Computed values

1. Ti₄Ni₄In₂SbP (No. 82): PBEsol elastic constant C33 246.5 GPa, elastic constant C44 70.89 GPa, Poisson's ratio (Hill average) 0.278, longitudinal speed of sound in a polycrystal 5.880 km/s, transverse speed of sound in a polycrystal 3.263 km/s, elastic Debye temperature 429.9 K